With HSE06, we obtain for V_O–N complex near the a-HfO2/a-SiO2 interface (z = 1.2 Å into amorphous HfO2, with z = 0 at interface 1) (remark: one site in one model; a metastable level; includes a wider rearrangement of the stack; an unsure charge correction; this method missed its lab check) a transition level above valence band of amorphous HfO2 (+3/+2) of 1.27 eV.